{"formula": "tetragonal Au1 Pd5 Sr8", "sg": "I-4", "case": "barium substituting for strontium (next to 1 Au and 2 Pd), 1 in 16", "xc": "r²SCAN", "electronic density of states near the Fermi level (within about 0.4 eV) [states/eV per atom]": 0.467}
{"formula": "Pt2Ni12Ge7", "sg": "P-6", "xc": "GGA-PBEsol", "electronic density of states near the Fermi level (within about 0.4 eV) [states/eV per atom]": 0.534}
{"formula": "orthorhombic Se5 V1", "sg": "Cmcm", "xc": "rVV10", "remark": "doubtful: the k-mesh, or the interpolation on it, may be too coarse", "electronic density of states near the Fermi level (within about 0.4 eV) [states/eV per atom]": 0.271}
{"formula": "NiAs-type AuSn", "case": "chromium substituting for gold, 1 in 16", "xc": "HSE", "remark": "doubtful", "electronic density of states near the Fermi level (within about 0.4 eV) [states/eV per atom]": 0.283, "total magnetic moment per cell [Bohr magnetons]": 4.468}
{"formula": "orthorhombic Al3 Cu4 Zn1", "sg": "Pmma", "case": "indium substituting for aluminum (site 1 of 3), 1 in 12", "xc": "GGA-PBEsol", "electronic density of states near the Fermi level (within about 0.4 eV) [states/eV per atom]": 0.219}
{"formula": "B2 CoFe", "sg": "Pm-3m", "case": "indium substituting for iron, 1 in 16", "xc": "r²SCAN", "electronic density of states near the Fermi level (within about 0.4 eV) [states/eV per atom]": 0.352, "spin polarization near the Fermi level [%]": -26.87, "total magnetic moment per cell [Bohr magnetons]": 73.43, "largest local magnetic moment (spin contribution) [Bohr magnetons]": 3.112}
{"formula": "triclinic Cu4 Ni1 S7 Si2", "sg": "P1", "xc": "r²SCAN", "electronic density of states near the Fermi level (within about 0.4 eV) [states/eV per atom]": 0.236, "spin polarization near the Fermi level [%]": -36.26, "largest local magnetic moment (spin contribution) [Bohr magnetons]": 1.274}
{"formula": "hexagonal Fe3 Ga1 Ta2", "sg": "P63/mmc", "case": "mercury substituting for gallium, 1 in 6", "xc": "HSE", "electronic density of states near the Fermi level (within about 0.4 eV) [states/eV per atom]": 0.678, "spin polarization near the Fermi level [%]": 24.99, "total magnetic moment per cell [Bohr magnetons]": 39.6, "largest local magnetic moment (spin contribution) [Bohr magnetons]": 2.892}
{"formula": "trigonal Ca1 Ir1 Sn1", "sg": "P31m", "case": "gallium substituting for tin, 1 in 9", "xc": "GGA-PBEsol", "electronic density of states near the Fermi level (within about 0.4 eV) [states/eV per atom]": 0.493}
{"formula": "Sr14CaMg", "sg": "P4/mmm", "case": "neutral Mg-on-Sr antisite (site 3 of 5), 32-atom cell", "xc": "GGA-PBEsol", "electronic density of states near the Fermi level (within about 0.4 eV) [states/eV per atom]": 1.288}
{"formula": "Ti6Rh7Al16", "sg": "Fm-3m", "case": "Hf substituting for Ti, 1 in 6", "xc": "r2SCAN-L", "electronic density of states near the Fermi level (within about 0.4 eV) [states/eV per atom]": 0.554}
{"formula": "monoclinic Au1 Ga2 Mg2", "sg": "C2/m", "xc": "SOGGA11", "electronic density of states near the Fermi level (within about 0.4 eV) [states/eV per atom]": 0.300}
{"formula": "Pt3In", "sg": "C2/m", "xc": "r²SCAN", "electronic density of states near the Fermi level (within about 0.4 eV) [states/eV per atom]": 0.588}
{"formula": "HfWTi2O8", "sg": "P-4m2", "case": "N substituting for O (next to 1 Ti and 2 W), 3.12% N", "xc": "GGA-PBEsol", "electronic density of states near the Fermi level (within about 0.4 eV) [states/eV per atom]": 0.247}
{"formula": "A15 V3Pd", "sg": "Pm-3n", "xc": "r²SCAN", "electronic density of states near the Fermi level (within about 0.4 eV) [states/eV per atom]": 1.280}
{"formula": "hexagonal Nb3 S4", "sg": "P63/m", "case": "phosphorus substituting for sulfur (6-fold site), 1 in 16", "xc": "BEEF-vdW", "electronic density of states near the Fermi level (within about 0.4 eV) [states/eV per atom]": 0.430}